Calculations on AlB2-type ZrB$_{2}$ [P6/mmm] with DFT-r2SCAN yield a mass density of 6.07 g/cm3, a formation energy with respect to competing phases of -279 meV/atom, an E$_{coh}$ per atom of 7.09 eV per atom and a N(E$_{F}$) of 0.09 per eV per atom. As measured, it has a density of 6.1 g/cm³ (hexagonal, hP3) and a cohesive energy of 7.11 eV per atom (hexagonal, atomization energy from thermochemical data at 298 K).
With r²SCAN+rVV10, we obtain for orthorhombic Ba$_{3}$ScInN$_{4}$ [Pnna] a mass density of 5.79 g/cm3, a formation energy with respect to competing phases of 125 meV/atom and an E$_{coh}$ per atom of 4.57 eV per atom.
Calculations on trigonal CoNi$_{2}$Zn$_{2}$P$_{2}$S$_{2}$ [P3m1] with r²SCAN+rVV10 yield a mass density of 5.11 g/cm3, a formation energy with respect to competing phases of 152 meV/atom, an E$_{coh}$ per atom of 4.07 eV per atom and a N(E$_{F}$) of 0.35 per eV per atom.
With r²SCAN+U, we obtain for tetragonal MgSc$_{2}$O$_{4}$ [P4$_{1}$22] a mass density of 3.55 g/cm3.
With DFT-r2SCAN, we obtain for tetragonal TiNb$_{2}$O$_{3}$ [P4/mmm] a mass density of 6.47 g/cm3, a formation energy with respect to competing phases of 20 meV/atom, an E$_{coh}$ per atom of 6.75 eV per atom and a N(E$_{F}$) of 0.20 per eV per atom.
With DFT-r2SCAN, we obtain for tetragonal TaNi$_{3}$CuZn$_{2}$Al [P4/nmm] a mass density of 9.54 g/cm3, a formation energy with respect to competing phases of 7 meV/atom, an E$_{coh}$ per atom of 4.38 eV per atom and a N(E$_{F}$) of 0.38 per eV per atom.
With r²SCAN+D4, we obtain for Zr2Pt2GeSi [P21/m] a mass density of 11.20 g/cm3, a formation energy with respect to competing phases of 16 meV/atom and a N(E$_{F}$) of 0.08 per eV per atom.
With vdW-DF3-opt2, we obtain for hexagonal Bi$_{2}$Ge$_{2}$Te$_{5}$ a mass density of 7.10 g/cm3, a formation energy with respect to competing phases of 31 meV/atom and a N(E$_{F}$) of 0.09 per eV per atom. Experimentally, it has a density of 7.244 g/cm³ (trigonal, from X-ray cell).
Calculations on YbPaO3 [Pnma] with DFT-r2SCAN yield a mass density of 9.92 g/cm3, a formation energy with respect to competing phases of 116 meV/atom and an E$_{coh}$ per atom of 6.86 eV per atom.
Calculations on Na2W4O13 [P-1] with DFT-r2SCAN yield a mass density of 6.49 g/cm3 and a formation energy with respect to competing phases of 76 meV/atom.
With r²SCAN+U, we obtain for tetragonal Mn$_{6}$CrO$_{7}$ [P$\bar{4}$m2] a mass density of 4.51 g/cm3 and a formation energy with respect to competing phases of 54 meV/atom.
With DFT-r2SCAN, we obtain for W9Si [Cmmm] a mass density of 17.93 g/cm3, a formation energy with respect to competing phases of 97 meV/atom, an E$_{coh}$ per atom of 7.59 eV per atom and a N(E$_{F}$) of 0.46 per eV per atom.
With r²SCAN+rVV10, we obtain for orthorhombic Ge$_{2}$MoO$_{7}$ [Cmmm] a mass density of 5.15 g/cm3, a formation energy with respect to competing phases of 209 meV/atom and an E$_{coh}$ per atom of 5.18 eV per atom.
Calculations on orthorhombic PtTiF$_{7}$ [Ccce] with r²SCAN+rVV10 yield a mass density of 4.64 g/cm3, a formation energy with respect to competing phases of 176 meV/atom and an E$_{coh}$ per atom of 4.38 eV per atom.
Calculations on Mg3Fe2H14 [P-4] with DFT-r2SCAN yield a mass density of 2.48 g/cm3, a formation energy with respect to competing phases of 65 meV/atom and an E$_{coh}$ per atom of 2.64 eV per atom.
With DFT-r2SCAN, we obtain for Cu2HfO3 [P63cm] a mass density of 7.29 g/cm3, a formation energy with respect to competing phases of 112 meV/atom and an E$_{coh}$ per atom of 5.82 eV per atom.